Computed values

Calculations on a 5-atom Cu cluster on bare β-Mo2N(001) (lowest heaped or upright form) with DFT-PBEsol yield a closest Cu···Cu contact within the cluster of 2.31 Å, a d_min to surface N of 1.91 Å, a qB(cluster) of -0.48 e, a Hirshfeld-partitioned net spin moment on the supported cluster of 0.0 μB and a cluster–substrate binding energy excluding the relaxation of the detached cluster (positive = bound) of 9.31 eV.

Calculations on reacted SiMe3Cl (split into C3H9Si (on Al and N) and Cl (on Al)) on bare AlN(10-10) (coverage 1.08 per nm²) with r2SCAN on r2SCAN+rVV10 geometries (remark: other products may be lower) yield an E_vac(with adsorbate) − E_vac(without adsorbate) of -0.14 eV.